{"formula": "CdGa4Sb4S", "sg": "R3m, no. 160", "case": "temperature: 900, bands: hse06, doping: 19", "xc": "Boltzmann transport at a constant relaxation time (r2SCAN's bands fitted to HSE06's, with spin-orbit coupling)", "Seebeck coefficient with 10¹⁹ holes per cm³ at 900 K from the bands alone [μV/K]": 268, "conductivity mass with 10¹⁹ holes per cm³ at 900 K [mₑ]": 0.37, "complexity factor with 10¹⁹ holes per cm³ at 900 K": 0.6, "peak power factor with holes at 900 K for 10 fs [μW/(cm K²)]": 14.6, "peak power factor with holes at 900 K for 10 fs along the best axis [μW/(cm K²)]": 19.9, "ratio of the best axis's peak power factor with holes at 900 K to the worst axis's at that doping": 5.3}
{"formula": "Cu2Ga2TeS3", "sg": "C2, no. 5", "case": "temperature: 900, bands: hse06, doping: 19", "xc": "Boltzmann transport at a constant relaxation time (r2SCAN's bands fitted to HSE06's, with spin-orbit coupling)", "Seebeck coefficient with 10¹⁹ holes per cm³ at 900 K from the bands alone [μV/K]": 531, "conductivity mass with 10¹⁹ holes per cm³ at 900 K [mₑ]": 1.03, "complexity factor with 10¹⁹ holes per cm³ at 900 K": 2.9, "peak power factor with holes at 900 K for 10 fs [μW/(cm K²)]": 68.1, "peak power factor with holes at 900 K for 10 fs along the best axis [μW/(cm K²)]": 76.2, "ratio of the best axis's peak power factor with holes at 900 K to the worst axis's at that doping": 1.3}
{"formula": "MgGaO(BO3)", "sg": "Pnma, no. 62", "case": "temperature: 900, bands: hse06, doping: 19", "xc": "Boltzmann transport at a constant relaxation time (r2SCAN's bands fitted to HSE06's, with spin-orbit coupling)", "Seebeck coefficient with 10¹⁹ holes per cm³ at 900 K from the bands alone [μV/K]": 575, "conductivity mass with 10¹⁹ holes per cm³ at 900 K [mₑ]": 4.10, "complexity factor with 10¹⁹ holes per cm³ at 900 K": 0.6, "peak power factor with holes at 900 K for 10 fs [μW/(cm K²)]": 19.5, "peak power factor with holes at 900 K for 10 fs along the best axis [μW/(cm K²)]": 34.0, "ratio of the best axis's peak power factor with holes at 900 K to the worst axis's at that doping": 13.7}
{"formula": "Ga2GeTe", "sg": "I-42d, no. 122", "case": "temperature: 900, bands: hse06, doping: 19", "xc": "Boltzmann transport at a constant relaxation time (r2SCAN's bands fitted to HSE06's, with spin-orbit coupling)", "Seebeck coefficient with 10¹⁹ holes per cm³ at 900 K from the bands alone [μV/K]": 397, "conductivity mass with 10¹⁹ holes per cm³ at 900 K [mₑ]": 0.44, "complexity factor with 10¹⁹ holes per cm³ at 900 K": 2.1, "peak power factor with holes at 900 K for 10 fs [μW/(cm K²)]": 44.4, "peak power factor with holes at 900 K for 10 fs along the best axis [μW/(cm K²)]": 46.4, "ratio of the best axis's peak power factor with holes at 900 K to the worst axis's at that doping": 1.1}
{"formula": "La2ZnO4", "sg": "Pnma, no. 62", "case": "temperature: 900, bands: hse06, doping: 19", "xc": "Boltzmann transport at a constant relaxation time (r2SCAN's bands fitted to HSE06's, with spin-orbit coupling)", "Seebeck coefficient with 10¹⁹ holes per cm³ at 900 K from the bands alone [μV/K]": 624, "conductivity mass with 10¹⁹ holes per cm³ at 900 K [mₑ]": 7.92, "complexity factor with 10¹⁹ holes per cm³ at 900 K": 0.4, "peak power factor with holes at 900 K for 10 fs [μW/(cm K²)]": 17.1, "peak power factor with holes at 900 K for 10 fs along the best axis [μW/(cm K²)]": 24.6, "ratio of the best axis's peak power factor with holes at 900 K to the worst axis's at that doping": 2.0}
{"formula": "Zn2PbSiAs4", "sg": "I-4, no. 82", "case": "temperature: 900, bands: hse06, doping: 19", "xc": "Boltzmann transport at a constant relaxation time (r2SCAN's bands fitted to HSE06's, with spin-orbit coupling)", "Seebeck coefficient with 10¹⁹ holes per cm³ at 900 K from the bands alone [μV/K]": 395, "conductivity mass with 10¹⁹ holes per cm³ at 900 K [mₑ]": 0.49, "complexity factor with 10¹⁹ holes per cm³ at 900 K": 2.2, "peak power factor with holes at 900 K for 10 fs [μW/(cm K²)]": 53.5, "peak power factor with holes at 900 K for 10 fs along the best axis [μW/(cm K²)]": 53.7, "ratio of the best axis's peak power factor with holes at 900 K to the worst axis's at that doping": 1.0}
{"formula": "LaVO4 (lanthanum orthovanadate)", "sg": "P21/c, no. 14", "case": "temperature: 900, bands: hse06, doping: 19", "xc": "Boltzmann transport at a constant relaxation time (r2SCAN's bands fitted to HSE06's, with spin-orbit coupling)", "Seebeck coefficient with 10¹⁹ holes per cm³ at 900 K from the bands alone [μV/K]": 607, "conductivity mass with 10¹⁹ holes per cm³ at 900 K [mₑ]": 10.9, "complexity factor with 10¹⁹ holes per cm³ at 900 K": 0.2, "peak power factor with holes at 900 K for 10 fs [μW/(cm K²)]": 10.5, "peak power factor with holes at 900 K for 10 fs along the best axis [μW/(cm K²)]": 12.5, "ratio of the best axis's peak power factor with holes at 900 K to the worst axis's at that doping": 1.4}
{"formula": "Cs2P2S6", "sg": "Immm, no. 71", "case": "temperature: 900, bands: hse06, doping: 19", "xc": "Boltzmann transport at a constant relaxation time (r2SCAN's bands fitted to HSE06's, with spin-orbit coupling)", "Seebeck coefficient with 10¹⁹ holes per cm³ at 900 K from the bands alone [μV/K]": 548, "conductivity mass with 10¹⁹ holes per cm³ at 900 K [mₑ]": 2.59, "complexity factor with 10¹⁹ holes per cm³ at 900 K": 0.9, "peak power factor with holes at 900 K for 10 fs [μW/(cm K²)]": 23.3, "peak power factor with holes at 900 K for 10 fs along the best axis [μW/(cm K²)]": 52.9, "ratio of the best axis's peak power factor with holes at 900 K to the worst axis's at that doping": 13.6}
{"formula": "BiSc3S6", "sg": "P21/m, no. 11", "case": "temperature: 900, bands: hse06, doping: 19", "xc": "Boltzmann transport at a constant relaxation time (r2SCAN's bands fitted to HSE06's, without spin-orbit coupling)", "Seebeck coefficient with 10¹⁹ holes per cm³ at 900 K from the bands alone [μV/K]": 468, "conductivity mass with 10¹⁹ holes per cm³ at 900 K [mₑ]": 1.40, "complexity factor with 10¹⁹ holes per cm³ at 900 K": 0.9, "peak power factor with holes at 900 K for 10 fs [μW/(cm K²)]": 18.9, "peak power factor with holes at 900 K for 10 fs along the best axis [μW/(cm K²)]": 47.2, "ratio of the best axis's peak power factor with holes at 900 K to the worst axis's at that doping": 12.5}
{"formula": "La4In4O11", "sg": "P1", "case": "temperature: 900, bands: hse06, doping: 19", "xc": "Boltzmann transport at a constant relaxation time (r2SCAN's bands fitted to HSE06's, with spin-orbit coupling)", "Seebeck coefficient with 10¹⁹ holes per cm³ at 900 K from the bands alone [μV/K]": 436, "conductivity mass with 10¹⁹ holes per cm³ at 900 K [mₑ]": 1.01, "complexity factor with 10¹⁹ holes per cm³ at 900 K": 1.0, "peak power factor with holes at 900 K for 10 fs [μW/(cm K²)]": 17.6, "peak power factor with holes at 900 K for 10 fs along the best axis [μW/(cm K²)]": 31.0, "ratio of the best axis's peak power factor with holes at 900 K to the worst axis's at that doping": 268.0}
{"formula": "InGa2Te3", "sg": "C2/m, no. 12", "case": "temperature: 900, bands: hse06, doping: 19", "xc": "Boltzmann transport at a constant relaxation time (r2SCAN's bands fitted to HSE06's, with spin-orbit coupling)", "Seebeck coefficient with 10¹⁹ holes per cm³ at 900 K from the bands alone [μV/K]": 442, "conductivity mass with 10¹⁹ holes per cm³ at 900 K [mₑ]": 0.82, "complexity factor with 10¹⁹ holes per cm³ at 900 K": 1.4, "peak power factor with holes at 900 K for 10 fs [μW/(cm K²)]": 24.2, "peak power factor with holes at 900 K for 10 fs along the best axis [μW/(cm K²)]": 35.4, "ratio of the best axis's peak power factor with holes at 900 K to the worst axis's at that doping": 3.6}